Computed values

When the etch step (*Ge)GeH(OH)2 + HF(g) + H2O(g) → *GeH + GeHF(OH)2(g) + H2O(g) (HF breaking the last Ge-Ge back bond, with H2O as the proton's relay) on (111) surface of germanium with every outermost atom terminated by a single hydrogen atom (computational cell spanning 1.25 nm² in the surface plane) is calculated with HSE06-D3(BJ)//r2SCAN+rVV10 with a ωB97M-V cluster correction (remark: not checked against measurements), the coadsorption energy E_coads of both reactant molecules (negative = bound) is -1.02 eV, the ΔE_rxn with reactants and products at infinite separation is -0.05 eV, the final-state energy relative to the separated reactants (products still adsorbed) is -0.60 eV and the ΔE for desorbing both volatile reaction products is 0.56 eV.
When the etch step (*O)3SiF + HCl(g) + NH3(g) → (*O)2SiClF + *OH + NH3(g) (HCl breaking the Si-O back bond, with NH3 as the proton's relay) on α-cristobalite SiO2(101) with 4.9 single silanols per nm² (1.63 nm² cell) is calculated with r2SCAN+rVV10 (remark: not checked against measurements; a proton is already shared or passed in the adsorbed state), the coadsorption energy E_coads of both reactant molecules (negative = bound) is -1.99 eV.
We ran rev-vdW-DF2//r2SCAN+rVV10 on the etch step (*N)(*O)2Si(NH2) + HF(g) + NH3(g) → (*N)(*O)SiF(NH2) + *OH + NH3(g) (HF breaking the Si-O back bond, with NH3 as the proton's relay) on amorphous Si2N2O with 1.7 NH2, 3.4 OH and 3.4 NH per nm² (at the Si that starts bonded to O at 1.63, O at 1.64, N at 1.71 and N at 1.72 Å, whose 1.63 Å bond breaks, 1.18 nm² cell) (remark: not checked against measurements; a proton is already shared or passed in the adsorbed state; one patch of a glass that a learned potential made; one site of one small amorphous model; other bonds change too; the surface is metastable, as it has a lower form) and found that its coadsorption energy E_coads of both reactant molecules (negative = bound) is -1.67 eV.
When the etch step (*N)3Si(NH2) + HF(g) + HF(g) → (*N)3SiF + HF(g) + NH3(g) (HF replacing NH2, with a second HF as the proton's relay) on amorphous Si3N4 surface terminated with 4.3 NH2 and 4.3 NH per nm² (at the silicon atom originally bound to nitrogen at 1.72, 1.75, 1.77 and 1.77 Å, with the 1.72 Å bond being cleaved, 1.16 nm² slab model) is calculated with rev-vdW-DF2//r2SCAN+rVV10 (remark: not checked against measurements; a proton is already shared or passed in the adsorbed state; one patch of a glass that a learned potential made; one site of one small amorphous model; the surface is metastable, as it has a lower form), the coadsorption energy E_coads of both reactant molecules (negative = bound) is -1.84 eV.
When the etch step *YF3 + *O + HF(g) + H2O(g) → *YF3-F + *O-H + H2O(g) (HF splitting its H-F bond over YF3 and O, with H2O as the proton's relay) on fluorinated (111) surface of bixbyite Y2O3 (9.3 F per nm²) (computational cell spanning 1.94 nm² in the surface plane) is calculated with HSE06-D3(BJ)//r2SCAN+rVV10 (remark: not checked against measurements; the surface has many forms, and lower ones may exist), the coadsorption energy E_coads of both reactant molecules (negative = bound) is -1.42 eV, the ΔE_rxn with reactants and products at infinite separation is -0.16 eV and the final-state energy relative to the separated reactants (products still adsorbed) is -0.99 eV.
When the etch step (*Si)3SiBr + H2O(g) + H2O(g) → (*Si)3Si(OH) + HBr(g) + H2O(g) (H2O replacing Br, with a second H2O as the proton's relay) on Si(111), with one Br on each top Si atom (1.15 nm² cell) is calculated with HSE06-D3(BJ)//r2SCAN+rVV10 (remark: not checked against measurements), the coadsorption energy E_coads of both reactant molecules (negative = bound) is -0.48 eV, the ΔE_rxn with reactants and products at infinite separation is 0.27 eV, the final-state energy relative to the separated reactants (products still adsorbed) is -0.51 eV and the ΔE for desorbing both volatile reaction products is 0.77 eV.
We ran HSE06-D3(BJ)//r2SCAN+rVV10 with a ωB97M-V cluster correction on the etch step (*GeH)(*Si)2Si(OH) + HF(g) + H2O(g) → (*Si)2SiF(OH) + *GeH2 + H2O(g) (HF breaking the Si-Ge dimer bond, with H2O as the proton's relay) on Si0.5Ge0.5(100) surface with OH on the Si atom and H on the Ge atom of every dimer, on alternating sides of the dimer row (Si site with initial bond lengths Si–O 1.66 Å, Si–Si 2.35 and 2.36 Å, Si–Ge 2.47 Å, cleavage of the 2.47 Å bond, 1.22 nm² surface cell) (remark: not checked against measurements; one random arrangement of the alloy) and found that its coadsorption energy E_coads of both reactant molecules (negative = bound) is -1.13 eV, its ΔE_rxn with reactants and products at infinite separation is -1.57 eV, its final-state energy relative to the separated reactants (products still adsorbed) is -1.86 eV and its desorption energy of the gas-phase product is 0.29 eV.
When the etch step *Ga + *OH + HF(g) + NH3(g) → *Ga-F + H2O(g) + NH3(g) (HF turning OH into H2O, with NH3 as the proton's relay) on GaAs(110) whose top Ga and As atoms carry one OH and one H respectively (simulation cell with a 1.35 nm² cross-section parallel to the surface) is calculated with HSE06-D3(BJ)//r2SCAN+rVV10 (remark: not checked against measurements; the surface is metastable, as it has a lower form), the coadsorption energy of the two molecules before reaction (negative = bound) is -1.30 eV, the ΔE (separated reactants → separated products) is -0.35 eV, the E(adsorbed products) − E(separated reactants) is -1.49 eV and the energy change on desorption of both gaseous products is 1.15 eV.
When the etch step *TiF2 + *O + HF(g) + H2O(g) → *TiF2-F + *O-H + H2O(g), where F is shared with Ti (HF splitting its H-F bond over TiF2 and O, with H2O as the proton's relay) on fluorinated anatase TiO2(101), with 5.2 terminal F and 5.2 bridging F per nm² (simulation cell with a 1.16 nm² cross-section parallel to the surface) is calculated with rev-vdW-DF2//r2SCAN+rVV10 (remark: not checked against measurements), the coadsorption energy of the two molecules before reaction (negative = bound) is -0.75 eV and the ΔE (separated reactants → separated products) is 0.64 eV.
When the etch step *HfF4 + *O + HF(g) + HF(g) → *HfF4-F + *O-H + HF(g) (HF splitting its H-F bond over HfF4 and O, with a second HF as the proton's relay) on F-terminated m-HfO2(-111) (18.3 F nm⁻²) (initial bond lengths at one Hf site: Hf–O 1.96, 1.98, 2.22 Å, Hf–F 2.01, 2.05, 2.14, 2.34 Å, cell area 1.31 nm²) is calculated with RPBE//r2SCAN+rVV10 (remark: not checked against measurements; the surface is metastable, as it has a lower form), the coadsorption energy of the two molecules before reaction (negative = bound) is -0.19 eV and the ΔE (separated reactants → separated products) is 1.42 eV.